Computed values

[SevenNet-l3i5 (machine-learned potential)] Cd3HgTe3S (Cm): transverse speed of sound in a polycrystal = 1.417 km/s, elastic Debye temperature = 146.6 K